First-principles data

the reaction BH2OC(CH3)(CHC(CH3)(O))* → acac* + BH2* on Ru(10-15), acac: acetylacetonate by rev-vdW-DF2 (remark: this method missed its lab check; a lower, chelated state may have been missed) → activation energy from the adsorbed reactant 0.72 eV
MoOCl3* → MoCl3* + O* on Mo(110) precovered with 23.2 B/nm², supercell area of 1.12 nm² by RPBE//rev-vdW-DF2 (remark: the barrier may be too high, as the path starts above the reactants' lowest state) → activation energy from the adsorbed reactant 0.88 eV, transition-state energy relative to the gas-phase reactant -0.71 eV, transition-state energy relative to that on the clean surface, both referenced to the gas phase 2.01 eV